Relaxed structures from a DFT study of interstitial Ru at the Frank partial of interstitial type in Si (Fd-3m)

They can include metastable forms and reference structures, such as a clean host or a free molecule. Learned potentials proposed many of the starting structures, and made any amorphous part.

The defect in the dipole's cell (RuSi624), relaxed in r2SCAN:
625
Lattice="20.0514 -20.3168 -0.0005 20.2121 20.3168 -0.0013 0 0 15.3992" pbc="T T T"
Si 25.354 -12.425 0.017
Si 25.367 -10.088 0.048
Si 18.652 -9.762 0.024
Si 14.131 -9.15 0.02
Si 20.899 -9.027 0.037
Si 30.106 3.932 0.046
Si 25.591 6.824 0.026
Si 18.81 9.021 0.034
Si 21.058 9.774 0.016
Si 14.332 10.036 0.043
Si 14.338 12.379 0
Si 27.655 -9.575 0.084
Si 27.648 -7.204 0.087
Si 14.146 -6.758 0.053
Si 20.92 -6.677 0.07
Si 29.93 -6.682 0.062
Si 23.195 -6.01 0.083
Si 16.384 -5.891 0.071
Si 29.948 -4.325 0.052
Si 23.235 -3.635 0.113
Si 16.4 -3.511 0.117
Si 25.515 -2.963 0.126
Si 11.807 -2.799 0.124
Si 18.682 -2.737 0.121
Si 21.089 2.749 0.123
Si 27.962 2.712 0.15
Si 23.381 3.527 0.119
Si 16.478 3.598 0.131
Si 23.367 5.915 0.064
Si 16.517 5.974 0.091
Si 30.073 6.439 0.061
Si 9.787 6.537 0.124
Si 18.796 6.667 0.072
Si 12.055 7.113 0.108
Si 12.052 9.489 0.083
Si 25.462 -0.536 0.204
Si 18.744 -0.364 0.184
Si 21.028 0.374 0.18
Si 14.187 2.886 0.162
Si 9.763 4.145 0.173
Si 27.71 0.138 0.32
Si 14.189 0.47 0.276
Si 11.922 -0.292 0.429
Ru 30.842 1.665 1.44
Si 8.278 -1.328 1.473
Si 5.989 -1.131 1.6
Si 33.612 -0.983 1.644
Si 35.725 -1.885 1.749
Si 5.925 1.128 1.657
Si 33.158 1.299 1.71
Si 3.809 1.949 1.744
Si 22.048 18.354 1.738
Si 19.676 -19.145 1.761
Si 6.378 -4.749 1.847
Si 8.499 -3.619 1.848
Si 37.73 1.98 1.751
Si 22.111 16.013 1.838
Si 19.896 19.163 1.757
Si 24.111 -16.072 1.876
Si 17.545 -15.994 1.858
Si 19.742 -15.214 1.868
Si 26.443 -13.273 1.943
Si 13.138 -13.098 1.912
Si 19.744 -12.885 1.909
Si 15.313 -12.172 1.914
Si 21.977 -12.174 1.924
Si 15.304 -9.824 1.944
Si 10.827 -9.526 1.905
Si 10.864 -7.155 1.893
Si 33.315 -4.763 1.861
Si 35.585 -4.206 1.858
Si 6.359 4.722 1.902
Si 33.411 4.913 1.904
Si 26.756 6.112 1.945
Si 28.883 7.271 1.907
Si 22.212 9.035 1.943
Si 28.903 9.644 1.884
Si 24.438 9.901 1.925
Si 17.701 12.158 1.914
Si 24.434 12.259 1.889
Si 19.934 12.889 1.896
Si 13.25 13.23 1.921
Si 26.615 13.243 1.873
Si 19.916 15.222 1.853
Si 28.746 -10.478 2.017
Si 21.994 -9.846 1.96
Si 24.265 -9.247 1.977
Si 17.53 -8.993 1.955
Si 31.006 -7.553 2.005
Si 24.269 -6.899 2.004
Si 17.541 -6.635 1.992
Si 26.539 -6.331 2.019
Si 12.992 -6.005 1.978
Si 19.803 -5.875 2.003
Si 26.554 -3.961 2.033
Si 12.979 -3.575 2.039
Si 19.841 -3.511 2.041
Si 28.847 -3.54 1.997
Si 15.245 -2.727 2.049
Si 19.922 3.528 2.039
Si 26.822 3.695 1.988
Si 19.945 5.893 1.999
Si 13.125 6.188 2.038
Si 22.208 6.671 1.982
Si 15.405 6.816 2.012
Si 8.699 7.465 2.034
Si 15.421 9.18 1.975
Si 17.693 9.82 1.955
Si 10.965 10.395 2.012
Si 22.133 -2.793 2.051
Si 28.676 -1.233 2.087
Si 22.186 -0.411 2.113
Si 24.472 0.34 2.148
Si 17.598 0.423 2.115
Si 17.628 2.798 2.058
Si 24.566 2.753 2.053
Si 10.802 3.144 2.134
Si 13.086 3.785 2.077
Si 31.351 3.815 2.134
Si 15.325 -0.336 2.173
Si 30.763 -0.382 2.412
Si 10.875 0.712 2.431
Si 8.812 -0.063 3.336
Si 5.007 -1.918 3.546
Si 32.416 -1.622 3.548
Si 34.519 1.98 3.495
Si 7.13 1.593 3.577
Si 29.733 1.59 3.637
Si 20.709 -18.346 3.685
Si 2.848 -1.157 3.651
Si 36.778 -1.122 3.661
Si 2.8 1.154 3.667
Si 36.686 1.189 3.65
Si 18.87 18.364 3.68
Si 20.821 -16.007 3.786
Si 23.041 -15.278 3.804
Si 16.495 -15.204 3.804
Si 23.074 -12.967 3.846
Si 16.449 -12.881 3.837
Si 18.659 -12.089 3.843
Si 12.006 -10.087 3.846
Si 7.58 -7.676 3.804
Si 9.715 -6.513 3.814
Si 5.17 -4.204 3.763
Si 9.727 -4.126 3.796
Si 32.228 -3.92 3.773
Si 7.446 3.871 3.824
Si 34.546 4.267 3.818
Si 32.227 7.911 3.838
Si 27.758 10.277 3.828
Si 21.052 12.116 3.823
Si 23.263 12.929 3.81
Si 16.605 12.973 3.83
Si 16.613 15.296 3.783
Si 23.214 15.25 3.768
Si 18.833 16.02 3.772
Si 25.356 -12.422 3.87
Si 25.37 -10.084 3.902
Si 18.663 -9.748 3.879
Si 27.658 -9.572 3.942
Si 14.166 -9.084 3.873
Si 20.91 -9.014 3.891
Si 27.648 -7.199 3.948
Si 14.163 -6.712 3.905
Si 20.936 -6.662 3.925
Si 23.216 -5.993 3.936
Si 16.399 -5.867 3.922
Si 28.186 3.385 3.899
Si 23.374 3.533 3.95
Si 30.152 4.689 3.921
Si 23.368 5.917 3.909
Si 16.517 5.974 3.94
Si 18.797 6.668 3.92
Si 25.598 6.805 3.887
Si 30.071 6.952 3.885
Si 18.812 9.021 3.881
Si 25.602 9.199 3.855
Si 12.051 9.491 3.937
Si 21.06 9.774 3.864
Si 14.331 10.043 3.897
Si 14.335 12.388 3.855
Si 29.922 -6.65 3.955
Si 29.931 -4.277 3.983
Si 23.275 -3.613 3.967
Si 16.409 -3.495 3.967
Si 25.574 -2.935 3.973
Si 11.807 -2.8 3.975
Si 18.69 -2.727 3.969
Si 25.703 -0.503 4.043
Si 18.748 -0.358 4.03
Si 21.032 0.378 4.02
Si 21.088 2.751 3.963
Si 14.187 2.888 4.011
Si 16.477 3.599 3.98
Si 9.762 4.146 4.024
Si 9.786 6.538 3.976
Si 12.055 7.114 3.959
Si 28.133 -0.215 4.133
Si 14.188 0.471 4.126
Si 11.92 -0.292 4.28
Si 8.277 -1.329 5.325
Si 33.539 1.234 5.414
Si 5.988 -1.134 5.45
Si 33.612 -1.033 5.467
Si 5.923 1.126 5.507
Si 31.262 1.633 5.453
Si 19.681 -19.143 5.6
Si 35.73 -1.907 5.566
Si 3.808 1.949 5.593
Si 37.74 1.989 5.579
Si 22.049 18.353 5.583
Si 19.897 19.163 5.597
Si 24.112 -16.073 5.726
Si 17.571 -15.988 5.716
Si 19.763 -15.205 5.723
Si 6.379 -4.75 5.697
Si 33.308 -4.737 5.725
Si 35.592 -4.22 5.705
Si 8.499 -3.619 5.699
Si 24.435 12.259 5.74
Si 19.937 12.888 5.744
Si 26.616 13.243 5.726
Si 19.919 15.221 5.699
Si 22.114 16.012 5.687
Si 26.444 -13.273 5.794
Si 13.13 -13.098 5.764
Si 19.761 -12.873 5.762
Si 15.309 -12.17 5.769
Si 21.994 -12.155 5.776
Si 15.303 -9.821 5.797
Si 22.017 -9.821 5.813
Si 10.823 -9.507 5.775
Si 24.292 -9.207 5.83
Si 17.53 -8.99 5.809
Si 10.862 -7.142 5.76
Si 17.543 -6.632 5.843
Si 12.992 -5.998 5.835
Si 31.252 3.914 5.834
Si 6.359 4.722 5.753
Si 33.387 4.91 5.752
Si 19.946 5.894 5.846
Si 26.761 6.098 5.826
Si 22.21 6.671 5.83
Si 28.841 7.348 5.818
Si 22.214 9.035 5.792
Si 15.422 9.18 5.824
Si 28.88 9.7 5.795
Si 17.694 9.821 5.801
Si 24.439 9.902 5.778
Si 17.702 12.16 5.756
Si 13.248 13.247 5.778
Si 28.747 -10.477 5.871
Si 31.009 -7.553 5.871
Si 24.315 -6.846 5.859
Si 26.596 -6.247 5.876
Si 19.806 -5.871 5.853
Si 26.639 -3.843 5.904
Si 12.979 -3.571 5.893
Si 19.846 -3.507 5.887
Si 22.14 -2.788 5.891
Si 15.246 -2.724 5.899
Si 22.218 -0.409 5.923
Si 24.521 0.344 5.94
Si 17.63 2.798 5.906
Si 24.573 2.752 5.853
Si 19.924 3.529 5.883
Si 26.841 3.653 5.859
Si 13.086 3.785 5.927
Si 13.126 6.188 5.888
Si 15.406 6.816 5.862
Si 8.7 7.466 5.887
Si 10.967 10.395 5.868
Si 28.937 -3.303 5.984
Si 15.326 -0.334 6.022
Si 17.6 0.424 5.96
Si 10.801 3.144 5.984
Si 28.911 -0.918 6.281
Si 10.87 0.712 6.283
Si 8.805 -0.062 7.19
Si 30.845 0.133 7.188
Si 5.006 -1.923 7.397
Si 32.502 -1.551 7.429
Si 7.119 1.593 7.431
Si 34.579 1.968 7.378
Si 20.707 -18.345 7.533
Si 2.846 -1.158 7.498
Si 36.775 -1.129 7.491
Si 2.798 1.153 7.516
Si 36.735 1.188 7.497
Si 18.868 18.363 7.517
Si 20.83 -16.006 7.641
Si 16.489 -15.209 7.648
Si 5.173 -4.21 7.617
Si 32.241 -3.858 7.646
Si 23.216 15.248 7.619
Si 16.622 15.283 7.629
Si 18.838 16.018 7.617
Si 23.047 -15.275 7.657
Si 23.081 -12.962 7.697
Si 16.449 -12.886 7.686
Si 25.361 -12.413 7.72
Si 18.66 -12.09 7.693
Si 11.969 -10.178 7.697
Si 18.665 -9.749 7.729
Si 14.135 -9.13 7.725
Si 20.913 -9.011 7.741
Si 7.567 -7.645 7.677
Si 9.71 -6.5 7.676
Si 9.724 -4.118 7.654
Si 7.445 3.87 7.674
Si 29.966 4.289 7.731
Si 34.538 4.26 7.654
Si 29.99 6.661 7.722
Si 25.592 6.814 7.748
Si 32.142 7.782 7.688
Si 18.814 9.021 7.729
Si 25.595 9.209 7.714
Si 21.063 9.772 7.715
Si 14.332 10.042 7.745
Si 27.735 10.321 7.716
Si 21.054 12.114 7.673
Si 14.337 12.388 7.703
Si 23.266 12.926 7.664
Si 16.61 12.965 7.677
Si 25.379 -10.072 7.753
Si 27.665 -9.554 7.791
Si 27.665 -7.175 7.801
Si 14.148 -6.743 7.756
Si 20.938 -6.66 7.774
Si 29.939 -6.635 7.819
Si 23.218 -5.982 7.786
Si 16.387 -5.883 7.772
Si 23.267 -3.605 7.817
Si 16.404 -3.505 7.815
Si 25.554 -2.908 7.832
Si 11.805 -2.796 7.828
Si 18.687 -2.732 7.815
Si 21.051 0.376 7.846
Si 21.095 2.751 7.801
Si 27.959 2.833 7.798
Si 23.387 3.527 7.782
Si 16.479 3.599 7.828
Si 23.367 5.914 7.757
Si 16.52 5.973 7.789
Si 9.787 6.537 7.826
Si 18.8 6.668 7.769
Si 12.055 7.112 7.81
Si 12.053 9.489 7.789
Si 29.956 -4.258 7.871
Si 25.567 -0.479 7.928
Si 18.759 -0.361 7.866
Si 14.188 2.886 7.859
Si 9.762 4.144 7.875
Si 27.836 0.258 8.042
Si 14.187 0.471 7.973
Si 11.919 -0.291 8.13
Si 8.27 -1.327 9.18
Si 31.348 1.374 9.188
Si 5.98 -1.131 9.302
Si 33.638 1.174 9.306
Si 35.819 -1.937 9.436
Si 33.718 -1.092 9.354
Si 5.908 1.128 9.362
Si 37.751 1.986 9.442
Si 22.042 18.355 9.429
Si 19.889 19.161 9.443
Si 19.688 -19.144 9.457
Si 3.788 1.948 9.453
Si 19.919 15.22 9.547
Si 22.112 16.015 9.534
Si 24.113 -16.074 9.579
Si 17.565 -15.989 9.564
Si 19.759 -15.205 9.572
Si 26.445 -13.271 9.643
Si 13.095 -13.178 9.599
Si 19.761 -12.874 9.612
Si 15.277 -12.211 9.611
Si 21.995 -12.153 9.625
Si 15.286 -9.855 9.643
Si 10.818 -9.535 9.621
Si 10.861 -7.161 9.607
Si 6.374 -4.745 9.564
Si 33.326 -4.734 9.57
Si 35.615 -4.241 9.559
Si 8.495 -3.616 9.557
Si 31.204 3.677 9.58
Si 6.36 4.723 9.602
Si 33.318 4.812 9.575
Si 22.213 9.031 9.646
Si 28.891 9.643 9.629
Si 17.696 9.817 9.65
Si 24.438 9.897 9.641
Si 17.704 12.156 9.606
Si 24.433 12.257 9.599
Si 19.936 12.887 9.591
Si 26.611 13.248 9.601
Si 13.256 13.25 9.625
Si 28.75 -10.472 9.718
Si 22.018 -9.819 9.662
Si 24.294 -9.201 9.678
Si 17.515 -9.009 9.656
Si 31.017 -7.549 9.725
Si 24.316 -6.839 9.707
Si 17.532 -6.648 9.691
Si 26.596 -6.232 9.724
Si 12.988 -6.01 9.684
Si 19.795 -5.882 9.701
Si 12.977 -3.579 9.741
Si 19.831 -3.518 9.736
Si 22.12 -2.795 9.744
Si 15.243 -2.729 9.747
Si 24.509 2.74 9.731
Si 19.93 3.526 9.729
Si 26.767 3.6 9.717
Si 19.948 5.892 9.697
Si 26.748 6.053 9.673
Si 13.128 6.182 9.736
Si 22.214 6.665 9.684
Si 15.407 6.814 9.711
Si 28.842 7.272 9.652
Si 8.7 7.468 9.735
Si 15.424 9.178 9.672
Si 10.97 10.397 9.719
Si 26.631 -3.826 9.75
Si 28.907 -3.197 9.793
Si 22.157 -0.416 9.792
Si 24.426 0.339 9.827
Si 17.601 0.421 9.8
Si 17.633 2.796 9.752
Si 10.803 3.143 9.834
Si 13.089 3.781 9.776
Si 15.327 -0.337 9.866
Si 28.825 -0.753 10.059
Si 10.875 0.712 10.133
Si 8.808 -0.058 11.037
Si 30.838 0.062 11.017
Si 4.99 -1.907 11.249
Si 32.517 -1.589 11.269
Si 7.123 1.595 11.275
Si 34.595 1.95 11.277
Si 20.674 -18.347 11.409
Si 2.827 -1.154 11.353
Si 36.809 -1.135 11.368
Si 2.772 1.157 11.381
Si 36.749 1.179 11.366
Si 18.893 18.359 11.383
Si 20.821 -16.008 11.492
Si 23.042 -15.277 11.506
Si 16.466 -15.219 11.489
Si 23.078 -12.965 11.546
Si 16.436 -12.897 11.529
Si 18.649 -12.098 11.539
Si 11.965 -10.209 11.54
Si 9.711 -6.519 11.524
Si 5.159 -4.191 11.468
Si 9.726 -4.131 11.502
Si 32.246 -3.883 11.494
Si 7.445 3.871 11.523
Si 29.979 4.176 11.519
Si 34.51 4.243 11.489
Si 30.007 6.571 11.544
Si 32.134 7.744 11.524
Si 21.048 12.116 11.524
Si 27.792 12.625 11.528
Si 23.255 12.936 11.511
Si 16.616 12.956 11.531
Si 16.634 15.272 11.487
Si 23.206 15.257 11.469
Si 18.845 16.015 11.471
Si 25.359 -12.415 11.568
Si 25.377 -10.074 11.6
Si 18.657 -9.758 11.576
Si 27.664 -9.555 11.637
Si 14.127 -9.148 11.57
Si 20.905 -9.018 11.588
Si 27.66 -7.175 11.644
Si 14.144 -6.758 11.603
Si 20.93 -6.668 11.622
Si 29.927 -6.604 11.647
Si 23.208 -5.99 11.634
Si 16.38 -5.892 11.619
Si 23.365 5.906 11.618
Si 16.52 5.971 11.639
Si 18.799 6.666 11.62
Si 25.604 6.774 11.61
Si 18.81 9.021 11.581
Si 25.603 9.177 11.568
Si 12.057 9.476 11.631
Si 21.057 9.772 11.565
Si 14.334 10.041 11.593
Si 27.761 10.253 11.57
Si 14.342 12.387 11.551
Si 29.94 -4.208 11.677
Si 23.251 -3.613 11.666
Si 16.395 -3.514 11.664
Si 25.536 -2.916 11.682
Si 11.807 -2.803 11.677
Si 18.675 -2.739 11.665
Si 18.728 -0.367 11.722
Si 21.002 0.372 11.708
Si 21.074 2.746 11.665
Si 27.925 2.802 11.654
Si 14.191 2.885 11.71
Si 23.359 3.522 11.659
Si 16.484 3.595 11.678
Si 9.762 4.143 11.723
Si 9.787 6.535 11.674
Si 12.058 7.104 11.656
Si 25.529 -0.491 11.781
Si 14.194 0.469 11.823
Si 27.786 0.262 11.911
Si 11.924 -0.295 11.979
Si 8.272 -1.325 13.021
Si 31.306 1.303 13.018
Si 5.982 -1.129 13.149
Si 33.695 -1.106 13.211
Si 5.92 1.13 13.207
Si 33.597 1.16 13.181
Si 19.639 -19.143 13.34
Si 35.803 -1.94 13.289
Si 3.802 1.948 13.295
Si 37.682 1.98 13.346
Si 22.04 18.358 13.294
Si 19.885 19.163 13.316
Si 24.111 -16.074 13.427
Si 17.545 -15.994 13.41
Si 19.744 -15.212 13.419
Si 13.089 -13.195 13.442
Si 6.372 -4.74 13.397
Si 33.324 -4.748 13.423
Si 35.612 -4.246 13.406
Si 8.495 -3.614 13.398
Si 31.21 3.608 13.394
Si 33.305 4.795 13.42
Si 24.428 12.265 13.436
Si 19.935 12.888 13.446
Si 26.606 13.255 13.427
Si 19.917 15.221 13.405
Si 22.108 16.017 13.39
Si 26.443 -13.275 13.491
Si 19.751 -12.881 13.458
Si 15.27 -12.22 13.457
Si 21.986 -12.162 13.473
Si 15.281 -9.863 13.489
Si 22.01 -9.828 13.509
Si 10.823 -9.561 13.468
Si 24.285 -9.213 13.526
Si 17.509 -9.015 13.503
Si 31.016 -7.571 13.536
Si 10.865 -7.178 13.454
Si 17.526 -6.655 13.539
Si 12.989 -6.019 13.531
Si 19.787 -5.889 13.549
Si 6.358 4.721 13.451
Si 19.943 5.892 13.55
Si 26.769 6.016 13.544
Si 22.207 6.668 13.535
Si 28.908 7.151 13.53
Si 22.208 9.034 13.494
Si 15.423 9.177 13.521
Si 28.924 9.562 13.491
Si 17.694 9.819 13.505
Si 24.43 9.908 13.472
Si 10.97 10.382 13.549
Si 17.702 12.158 13.466
Si 13.255 13.239 13.473
Si 28.747 -10.48 13.563
Si 24.305 -6.853 13.554
Si 26.584 -6.252 13.57
Si 26.617 -3.851 13.59
Si 12.978 -3.584 13.591
Si 19.821 -3.526 13.586
Si 28.891 -3.224 13.62
Si 22.105 -2.805 13.593
Si 15.243 -2.732 13.599
Si 22.124 -0.425 13.638
Si 24.512 2.724 13.594
Si 17.63 2.796 13.61
Si 19.924 3.526 13.592
Si 26.79 3.558 13.6
Si 13.088 3.782 13.626
Si 13.127 6.184 13.587
Si 15.407 6.813 13.56
Si 8.699 7.463 13.582
Si 15.326 -0.339 13.723
Si 24.379 0.323 13.669
Si 17.599 0.42 13.664
Si 10.803 3.143 13.682
Si 28.829 -0.788 13.871
Si 10.876 0.711 13.98
Si 8.81 -0.062 14.884
Si 30.768 0.065 14.927
Si 5.004 -1.915 15.098
Si 32.461 -1.591 15.105
Si 7.128 1.595 15.125
Si 20.704 -18.347 15.244
Si 2.845 -1.156 15.204
Si 36.769 -1.129 15.229
Si 2.796 1.155 15.221
Si 34.407 1.939 15.224
Si 18.864 18.366 15.246
Si 20.818 -16.008 15.338
Si 16.457 -15.225 15.338
Si 7.575 -7.666 15.349
Si 5.167 -4.201 15.315
Si 9.726 -4.123 15.343
Si 32.241 -3.891 15.339
Si 36.615 1.182 15.267
Si 34.496 4.244 15.341
Si 16.619 15.287 15.346
Si 23.212 15.251 15.319
Si 18.834 16.02 15.324
Si 23.038 -15.28 15.354
Si 23.072 -12.969 15.394
Si 16.432 -12.899 15.377
Si 18.645 -12.103 15.386
Si 11.968 -10.22 15.391
Si 9.712 -6.508 15.359
Si 7.446 3.872 15.372
Si 32.149 7.723 15.382
Si 25.594 9.212 15.394
Si 27.75 10.291 15.369
Si 21.05 12.116 15.375
Si 23.26 12.93 15.36
Si 16.608 12.967 15.388
